DFT results

LDA run on ordered Hf₀.₅Zr₁.₅CN (Cm) finished: smallest first-neighbour distance of carbon = 2.257 Å, longest C bond length in the first coordination shell = 2.310 Å
r2SCAN run on Si₈C₃Ge₅ (Pm) finished: smallest first-neighbour distance of carbon = 1.907 Å, longest C bond length in the first coordination shell = 2.171 Å
PBEsol run on GeSi₅C₅Sn (Cm) finished: smallest first-neighbour distance of carbon = 1.881 Å, longest C bond length in the first coordination shell = 2.215 Å
PBEsol run on Si₆C₅Ge (Cm) finished: smallest first-neighbour distance of carbon = 1.879 Å, longest C bond length in the first coordination shell = 2.003 Å